DFT results

With r²SCAN+rVV10, we obtain for an O atom (bonded to 3 Ru of the surface; one of 2 alike) of reacted O2 (split into 2 × O (on Ru)) on Ru(0001), with a quarter layer of O in hcp hollows (2×2) (coverage 0.99 per nm²) (remark: other products may be lower) a shortest O(adsorbate)–Ru(surface) bond length of 1.98 angstrom, an O-Ru bond length to surface (max) of 2.01 angstrom and a Δz above the uppermost heavy atom of the adsorbate-free surface of 0.2 angstrom.